DFT results

Within DFT (r2SCAN), MgMnVS4 in Imm2 (remark: without LO-TO splitting) is found to have a highest phonon wavenumber at q = 0 (without LO–TO splitting) of 380 1/cm. Positive charge carriers (holes) in ordered Ga0.75Al0.25N in Cm, no. 8 was studied in r2SCAN + SOC, where its Seebeck coefficient α for a doping density of 1e+18/cm³ at 900 K equals 786 uV/K, its Seebeck coefficient α for a doping density of 1e+19/cm³ at 900 K equals 588 uV/K, its Seebeck coefficient α for a doping density of 1e+20/cm³ at 900 K equals 391 uV/K and its Seebeck coefficient α for a doping density of 1e+21/cm³ at 900 K equals 200 uV/K.